Formula & Space group & Functional & Optical absorption per unit volume of a small spherical particle in water between 400 and 700 nm [μm²/μm³] & Optical absorption per unit volume of a small spherical particle in water between 700 and 1350 nm [μm²/μm³] \\
\hline
Heusler GaHfNi2 & - & r²SCAN & 14 & 7.9 \\
Ti3Mn2Al intermetallic & No. 123 & r²SCAN & 7.7 & 2.8 \\
nickel germanide Ni3Ge & No. 225 & r²SCAN & 24 & 6.6 \\
Ta2Ga5 intermetallic & No. 127 & r²SCAN & 12 & 4.0 \\
CuAu5Zn6 & Immm & r²SCAN & 18 & 1.2 \\
niobium germanide Nb8Ge & No. 69 & r²SCAN & 13 & 3.0 \\
LaNi4Al6 intermetallic & No. 187 & r²SCAN & 16 & 5.3 \\
Sc4Mg3In intermetallic & No. 166 & r²SCAN & 23 & 5.6 \\